First-principles data

| formula | symmetry | case | functional | remark | ¹⁷O principal hyperfine coupling constant (smallest in magnitude) [MHz] | intermediate-magnitude principal value of the ¹⁷O hyperfine tensor [MHz] | ¹⁷O HFC principal value A_ii (greatest in magnitude) [MHz] | core-polarization contribution to the ¹⁷O isotropic hyperfine coupling constant [MHz] |
|---|---|---|---|---|---|---|---|---|
| alpha-quartz silicon dioxide | P3_221 | Ag-for-Si substitution, charge 0, spin 1/2, about C2 symmetry, nucleus: O with 1 Si at 1.61 Å and 1 Ag at 1.89 Å, 2.83 Å from the atom with the most spin, mean of 2 alike | HSE06 | HSE06, which gave the structure, may spread the hole too far | 6.99 | -19.3 | -26.6 | -5.74 |